Computed values

* Ti3MoNi2 (space group P4/mmm): DFT (r2SCAN) density of states within about 0.2 eV of the Fermi energy 1.074 states/eV per atom